DFT results

compound; space group; functional; lowest optical phonon at the zone centre (negative if imaginary) [cm⁻¹]
Ca3Ga; P4/mmm, tetragonal; PET-OMat-S (machine-learned potential); 81.25
Y3Sc3Ga2N8; R3m, rhombohedral; PBEsol; 53.87
Cd9Li; Pmmm, orthorhombic; r2SCAN; 26.38
Pb3HfMn2O9; P-3m1, trigonal; SevenNet-l3i5 (machine-learned potential); -88.11